DFT results

formula & symmetry & theory & formation energy from the elements [eV atom⁻¹] \\
\hline
MgLiCsBr$_4$ & No. 173 & r²SCAN & -1.80 \\
VCrO$_3$ & No. 161 & r²SCAN+U & -2.44 \\
Nb$_5$Ru$_3$Cd$_8$O$_{28}$ & No. 5 & r²SCAN & -1.92 \\
TlSe-type InTlS$_2$ & - & r²SCAN & -0.68 \\
W$_5$SrSi$_3$ & No. 139 & r²SCAN & -0.07 \\
PbHfO4 & P2/c & r²SCAN & -2.37 \\
CuPdMo$_2$ & No. 25 & r²SCAN & 0.13 \\
GaCu$_2$Ba$_3$ & No. 63 & r²SCAN & -0.12 \\
ScZnCH & No. 166 & r²SCAN & -0.32 \\
BaCr2Te4 & P-1 & r²SCAN & -0.86 \\
Mg3SiPN5 & Pna21 & r²SCAN+rVV10 & -1.27 \\
LaCu3O6 & P21/m & r²SCAN & -1.42 \\
NiZn$_3$O$_4$ & No. 8 & r²SCAN+U & -1.51 \\
Ga$_3$SbTe$_3$ & No. 160 & r²SCAN+rVV10 & -0.32 \\
TcCuN$_2$ & No. 187 & r²SCAN & -0.11 \\
AgAlTi2O6 & C2/m & r²SCAN & -2.82 \\
RuZrCoO$_6$ & No. 10 & r²SCAN+U & -1.99 \\
FePd6 & C2/m & r²SCAN & -0.11 \\
Y$_2$C$_3$Sb & No. 7 & r²SCAN+rVV10 & -0.60 \\
Zn$_2$NiSr$_3$Sb$_4$ & No. 8 & r²SCAN & -0.71 \\
Sr2SnWO6 & P-1 & r²SCAN & -2.58 \\
Mn3Au & P63/mmc & r²SCAN & -0.18 \\
B$_3$AsP$_2$ & No. 44 & r²SCAN+rVV10 & -0.36 \\
AlGaNi$_2$S$_5$ & No. 156 & r²SCAN+rVV10 & -0.80 \\